{"compound": "Hf1 N2 Zr1", "space_group": "P-6m2", "system": "neutral Hf monovacancy (VHf), calculated in a cell of 36 atoms", "method": "DFT (PBE)", "N(E) within ~0.4 eV of EF [states/eV per atom]": 0.271}
{"compound": "Bi1 S1 Sc1 Se1 Te1", "system": "neutral antisite Te on the S sublattice (TeS) (next to 2 Bi and 4 Sc) in a sheet, calculated in a cell of 20 atoms", "method": "DFT-LDA", "remark": "doubtful", "conduction band minimum below the vacuum level [eV]": 5.15}
{"compound": "Pt1 Se1 Te1(10-10) slab", "space_group": "P-3m1", "system": "13.6 Å thick", "method": "DFT (PBEsol)", "N(E) within ~0.2 eV of EF [states/eV per atom]": 0.353}
{"compound": "Cd1 Mg1 S2", "space_group": "P3m1", "method": "SevenNet-l3i5 (machine-learned potential)", "volume per atom [Å³ per atom]": 24.7}